V_O–2F complex near the interface of m-HfO2(001) on a-SiO2, 0.6 Å from interface 1 on the amorphous SiO2 side by r2SCAN meta-GGA (remark: one site in one model; not checked against measurements) → binding energy (positive if bound) relative to 2 separate atoms of interstitial F 4.7 Å into the amorphous SiO2 (Fermi level at the VBM of monoclinic HfO2) 4.48 eV, binding energy (positive if bound) relative to 2 separate atoms of interstitial F 4.7 Å into the amorphous SiO2 (Fermi level at mid-gap of monoclinic HfO2) 4.03 eV, binding energy (positive if bound) relative to 2 separate atoms of interstitial F 4.7 Å into the amorphous SiO2 (Fermi level at the CBM of monoclinic HfO2) 1.66 eV